Calculated properties

Q: What does PBEsol at r²SCAN's lattice give for a complex of a substitutional C impurity at the O site and a substitutional Y impurity at the Hf site in ZrHfO<sub>4</sub> (Pc, #7) (polar o-phase, alternating Hf/Zr (001) layers, q = +1, 3-coordinate O site, defect point group C1)?
A: The mean C–O distance (defect C to 2 O neighbours) is 1.486 Å.